{"compound": "InGaZnO₄ with an amorphous structure", "system": "In atom (bonded to 6 O; 3.94 Å from the defect) at an O vacancy holding one H (charge +1; as H on metal; the missing O was bonded to 2 In and 2 Zn; nearest metals Zn at 1.9 Å, In at 2.0 Å, In at 2.4 Å, Zn at 2.5 Å and Zn at 3.8 Å)", "method": "r²SCAN", "remark": "not checked against measurements; a learned potential made the glass; without the cell's charged background, about 0.2 eV higher per unit of positive charge; with the core hole its sign may differ", "initial-state In 1s core-level shift (CLS) from the mean In binding energy in the defect-free film [eV]": 0.15, "initial-state In 1s core-level shift (CLS) from the same atom's binding energy in the pristine structure [eV]": 0.12}